DFT results

## CaAuSCl (space group Cmme)
r²SCAN+rVV10 results
atomic volume: 22.0 A^3/atom

## Sr6Y2NiPt (space group Amm2)
r2SCAN meta-GGA results
net magnetization: 0.00 Bohr magnetons per atom

## MoRe2B (space group Cmcm)
r2SCAN meta-GGA results
net magnetization: 0.00 Bohr magnetons per atom

## Zr4RhP (space group P4/mcc)
r2SCAN meta-GGA results
atomic volume: 19.2 A^3/atom

## NaHf2N3 (space group I4/mmm)
HSE06 hybrid DFT results
calculated E_gap: 2.78 eV

## Ca2WO5 (space group Pna21)
r2SCAN meta-GGA results
atomic volume: 12.7 A^3/atom

## Ba2Bi (space group I4/mmm)
r2SCAN meta-GGA results
mass per unit volume: 5.89 g cm⁻³
energy above the convex hull of competing phases: 23 meV atom⁻¹
cohesive energy per atom: 3.11 eV/atom
electronic DOS g(EF): 0.40 per eV per atom

## RbAu2 (space group Fd-3m)
r2SCAN meta-GGA results
atomic volume: 23.9 A^3/atom

## RbHgScTe3 (space group Cmcm)
HSE06 hybrid DFT results
calculated direct band gap: 1.47 eV

## RuIr3B (space group P3m1)
r2SCAN meta-GGA results
mass per unit volume: 18.16 g cm⁻³
cohesive energy per atom: 6.87 eV/atom
electronic DOS g(EF): 0.651 per eV per atom

## KNa3H4 (space group R-3m)
r²SCAN+rVV10 results
net magnetization: 0.00 Bohr magnetons per atom

## Cd2WO4F2 (space group Fmm2)
r²SCAN+rVV10 results
ΔEf: -2.06 eV/atom

## NbBO4 (space group I-4)
r2SCAN meta-GGA results
net magnetization: 0.00 Bohr magnetons per atom

## AuIn (space group P63/mmc)
phonons alone in PBEsol, at 300 K results
electron mean free path at 300 K: 9.7 nm

## Bi2TeO4Br2 (space group I4/mmm)
r²SCAN+rVV10 results
ΔEf: -1.09 eV/atom

## villiaumite (sodium fluoride)
r²SCAN+rVV10 results
net magnetization: 0.00 Bohr magnetons per atom